DFT results

r2SCAN+rVV10 gives melt-quenched amorphous P10Se60Te30 (remark: a learned potential made the glass) a static dielectric constant of 26.0.

r2SCAN+rVV10 predicts that melt-quenched amorphous Ta2O5-Nb2O5 (molar ratio 59:41) (remark: a learned potential made the glass) has a harmonic heat capacity (500 K) of 0.415 J/(g K) and a harmonic heat capacity (600 K) of 0.430 J/(g K).